Simulation summary

formula & case & functional & remark & ΔE$_{ads}$ (negative means binding) [eV] \\
\hline
NF3 adsorbed on α-cristobalite SiO2(101) with 4.9 single silanols per nm² & coverage 0.61 per nm², intact & HSE06-D3//r2SCAN+rVV10 & the same calculation in r2SCAN+rVV10 missed its lab check & -0.16 \\